First-principles data

At the DD-PBE0 on HSE06 geometries level, iron at an interstitial site (Feᵢ) in monoclinic HfO₂ (charge +2, spin 2, about Ci symmetry, nucleus: Hf with 7 O at 2.03 to 2.24 Å, 3.79 Å from the atom with the most spin, mean of 2 alike) (remark: hardly checked against measurements for such a metal; the isotropic part lacks core polarization) shows a Hf-177 isotropic HFCC of 1.66 MHz and a dipolar ¹⁷⁷Hf hyperfine coupling constant T (A∥ = a_iso + 2T) of 0.22 MHz.